Simulation summary

Crystal  Symmetry  System  Method  Remark  Vacuum work function [eV]
W2Co3Ni3  R32  (10-10) surface, 3.9 Å film  r2SCAN+rVV10  -  4.81
Pt4Cu  I4/m  (100) surface, 9.1 Å film  r2SCAN+rVV10  -  5.28
SrAu4ZnIn(100) slab  I-4m2, No. 119  7.1 Å thick film  HISS  -  4.26
Pd5Sn(110) slab  Cmme, No. 67  4.5 Å thick film  WC  -  5.09
PuRu(110) slab  Pm-3m, No. 221  14.1 Å thick film  PBEsol  doubtful  3.15
ZrRu2Si2  -  (100)-cut slab, ~8 Å thick, indexed on the ordered crystal's axes, outermost Ru replaced by Pd  rMS-RPBEl  doubtful  4.51
VWRu(100) slab  P4/nmm, No. 129  7.6 Å thick film  PBEsol  -  4.07
Sc2Ni2Zn  -  (010)-cut slab, ~8 Å thick, indexed on the ordered crystal's axes, outermost Ni replaced by Pt  r2SCAN  doubtful  4.16
Sr2MgZn(110) slab  P4/mmm, No. 123  11.0 Å thick film  LDA  -  2.82
CrP4  -  (001)-cut slab, around 11 angstroms thick, outermost phosphorus swapped out for antimony  HSE06  -  4.52
Ni2Cu7(10-10) slab  P-31m, No. 162  7.5 Å thick film  r2SCAN+rVV10  -  4.39
MoIr  -  (110) film, about 10 Å thick ({100} on the underlying cubic axes), with Co for the outermost Ir  PBEsol+SOC  -  4.30
MgZrRhZn  F-43m  (110) surface, 6.8 Å film  r2SCAN-L  -  3.86
La2RhSn4(110) slab  Amm2, No. 38  6.5 Å thick film  PBEsol  -  3.73
TiTaNiAu(110) slab  P4mm, No. 99  9.0 Å thick film  TASK  -  4.13
ScRuIn  P-62m  (10-10) surface, 17.5 Å film  MS1  -  4.18
FeRh5Ga4(110) slab  P4/mmm, No. 123  8.4 Å thick film  HSE06  -  4.80
Sc2HfIr2  P-3m1  (11-20) surface, 4.5 Å film  HSE06  -  3.50
MgTiIrGa(110) slab  F-43m, No. 216  19.7 Å thick film  GAM  -  3.84
NiV2S4(001) slab  C2/m, No. 12  5.2 Å thick film  HSEsol  -  5.46
Co5Al(10-10) slab  P-62m, No. 189  7.4 Å thick film  HSE06  doubtful: the cells may be in different spin or electronic states, so their differences needn't come from the stated change  4.40
Sr2Ca2Bi2S(100) slab  I4/mmm, No. 139  12.9 Å thick film  PBEsol  -  3.17
Ag3Cu7(101) slab  P4/mmm, No. 123  8.4 Å thick film  PBEsol  -  4.46
Zr3Ir2PdAl3  -  (10-10)-cut slab, around 12 Å in thickness, indices relative to the ordered structure's axes  optPBE-vdW  -  4.15